Calculated properties

compound & theory & Cd-F distance (centre to ligand) [Å] & intrinsic atomic orbital charge on the central Cd [e] & Bader charge on the central Cd [e] \\
\hline
gaseous CdF2 & PBE0-D3(BJ) & 1.919 & 1.51 & 1.35 \\